First-principles data

| Crystal | Case | Functional | Remark | Length of the breaking Al-C bond in the transition state [Å] | ν_imag of the transition state (magnitude, slab frozen) [cm⁻¹] | net QTAIM charge on the adsorbate in the transition state [e] | Zero-point vibrational energy correction to the forward reaction barrier [eV] |
|---|---|---|---|---|---|---|---|
| AlH(CH3)2* → AlH(CH3)* + CH3* step on a mixed Al/Ni-terminated NiAl(110) slab carrying 2.4 co-adsorbed Cp per nm² | supercell area of 1.64 nm² | rev-vdW-DF2 | the search may have missed a lower arrangement of the layer | 2.97 | 75 | -0.10 | -0.03 |